Simulation summary

Within r²SCAN+rVV10 on r²SCAN geometries, (111) cleavage with In replacing Cu atoms at the fracture plane in Cu (Fm-3m) (4.52 In atoms/nm² (1 per 4 primitive surface cells), charge-neutral supercell, cleaved between atomic layers 2.06 Å apart) (remark: the same calculation in r2SCAN missed its lab check) is found to have a relaxed ΔW_sep per In atom (bulk-to-surface E_seg, negative if embrittling) of -1.34 eV and a relative shift of the relaxed separation work from the pure-crystal value of -26.1 %.